When an Y-for-Al substitution complexed with a vacancy on the Al sublattice in α-Al2O3 (charge 0, spin 1/2, about C1 symmetry, nucleus: Al with 6 O at 1.86 to 1.94 Å, 1.89 Å from the atom with the most spin) is calculated with r²SCAN on HSE06 geometries (remark: a lower, rearranged state exists), the ²⁷Al nuclear quadrupole coupling constant (NQCC) is -3.28 MHz and the Voronoi atomic spin population ρ is -0.006 electrons.
When a Cr-for-Al substitution in wurtzite AlN (P63mc) (charge +1, spin 1, about C3v symmetry, nucleus: Al with 4 N at 1.88 to 1.93 Å, 3.11 Å from the atom with the most spin, mean of 3 alike) is calculated with PBEsol on HSE06 geometries, the ²⁷Al nuclear quadrupole coupling constant (NQCC) is 3.60 MHz and the Voronoi atomic spin population ρ is 0.007 electrons.